Computed values

Task: estimate the r2SCAN result for the (101) surface of ScZr2Ni2 [P4/mbm] (10.4 Å film).
Answer: density of states within about 0.2 eV of the Fermi level 0.982 states/eV per atom